Computed values

With LDA, we obtain for ReNiPdSe6 [P312] a density of states within about 0.2 eV of the Fermi energy of 0.786 states/eV per atom.

Calculations on tetragonal Cs5AgO2Te [P4/mmm] with GAM yield a B0 of 15 GPa.

Calculations on NaTlO2 [R3m] with DD-RSH-CAM yield a calculated bandgap of 2.56 eV.

Calculations on rhombohedral BeMg3S2Se2 [R3m] with PBEsol yield a C13 of 38.44 GPa, a C33 of 111.3 GPa, a C44 of 13.82 GPa, a Voigt-Reuss-Hill Poisson ratio ν_VRH of 0.351, a longitudinal sound speed in the polycrystalline material of 5.377 km s⁻¹ and a transverse wave speed cT in a polycrystalline solid of 2.575 km s⁻¹.

With vdW-DF-cx, we obtain for tetragonal V2WRh [P4/mmm] a lowest optical-branch frequency at the BZ center (negative for an imaginary mode) of 134.7 cm^-1.

Calculations on rhombohedral Fe7Co [R-3m] with r2SCAN yield a volume per atom of 11.6 Å³/atom.

With LDA, we obtain for tetragonal Ba2H2BrI [P4mm] a lowest optical-branch frequency at the BZ center (negative for an imaginary mode) of 63.53 cm^-1, a one-third of the trace of the high-frequency dielectric tensor of 4.636, a polarization-averaged long-wavelength refractive index of 2.153 and a birefringence Δn (ne − no) of -0.005.

Calculations on orthorhombic InGa4Sb3P2 [Imm2] with PET-MAD-S 1.6+D3(BJ) (machine-learned potential) yield a longitudinal sound speed in the polycrystalline material of 4.421 km s⁻¹, a transverse wave speed cT in a polycrystalline solid of 2.525 km s⁻¹ and an elastic-constant Debye temperature TD of 282.6 K.

Calculations on orthorhombic HgZnSTe [I2_12_12_1] (uniaxial strain ∥ [001]: -0.75%) with vdW-DF3-opt2 yield a strain energy of 0.176 meV/atom and a tension-positive uniaxial stress of -0.226 GPa.

With WC, we obtain for trigonal GeSi6C [P3m1] (+1.5% isotropic strain within the (0001) plane) a density of states within about 0.2 eV of the Fermi energy of 0.091 states/eV per atom.

Calculations on orthorhombic SrCaPdGa [Amm2] with r2SCAN yield a density of states within about 0.2 eV of the Fermi energy of 0.553 states/eV per atom, a mean Fermi speed of 5.026 10⁵ m/s, a ħω_p (directional average) of 4.119 eV and a bulk resistivity × MFP, directional mean of 17.27 10⁻¹⁶ Ω m².

With MACE-MPA-0 (machine-learned potential), we obtain for cubic Sr3CaAu [Pm-3m] (remark: without LO-TO splitting) a highest Γ-point phonon frequency of 128 cm^-1.